formula; space group; case; theory; result
Ba3Mn9Sb2As6; I-4m2, No. 119; -; r2SCAN+rVV10; formation energy -0.8 eV/atom
Hg9Te; P21, No. 4; -; DFT (r2SCAN); volume 30 Å³/atom
TaAl2; P6/mmm, No. 191; -; DFT (r2SCAN); magnetic moment 0.0 μB/atom
MgCuAs; Pnma; -; DFT (r2SCAN); formation energy -0.4 eV/atom
SrYbCuS3; Cmcm, No. 63; -; hybrid DFT (HSE06); computed band gap 1.5 eV
ZnBe5N4; P3m1; -; r2SCAN, harmonic; "lowest optical phonon at Γ (negative if imaginary) by r2SCAN 126 cm⁻¹; highest phonon at Γ without the LO shift by r2SCAN 1096 cm⁻¹; lowest phonon among the waves that double the cell (negative if imaginary) by r2SCAN 73 cm⁻¹; most imaginary phonon (negative, or 0 if there is none) by r2SCAN 0 cm⁻¹; top of the phonon spectrum by r2SCAN 1140 cm⁻¹; mean phonon frequency by r2SCAN 557 cm⁻¹"
V(OH)2; P-3m1, No. 164; -; r2SCAN+U+rVV10; "largest atomic moment 2.26 μB; magnetisation 0.00 T; lead of parallel spins over the best other order -55 meV per magnetic atom"
Mn2FeF6; C2/m, No. 12; transition: Curie; r2SCAN+U fit to orders; "mean-field Curie temperature by the fit to orders 94 K; Curie-Weiss temperature by the fit to orders -91 K; magnon bandwidth by the fit to orders 18 meV; spin-wave stiffness by the fit to orders 58 meV Å²"
PrZrSb; I4/mmm, No. 139; -; r2SCAN+rVV10; volume 27 Å³/atom
NiBe2; P6422, No. 181; -; DFT (r2SCAN); magnetic moment 0.0 μB/atom
Zr2FeP2; P-3m1, No. 164; -; r2SCAN+rVV10; magnetic moment 0.0 μB/atom
SrY2Si6; I41/amd, No. 141; -; DFT (r2SCAN); formation energy -0.5 eV/atom
LiCaF3; Pnma, No. 62; start: r²SCAN; GW (G0W0 from r2SCAN); computed band gap 12.8 eV
TlFeOF2; Imma, No. 74; -; r2SCAN+U; volume 14 Å³/atom
vacancy-ordered double perovskite rubidium hexabromostannate(IV); -; -; rev-vdW-DF2; volume 33 Å³/atom
KBaSb; P63/mmc, No. 194; start: r²SCAN; GW (G0W0 from r2SCAN); computed band gap 1.2 eV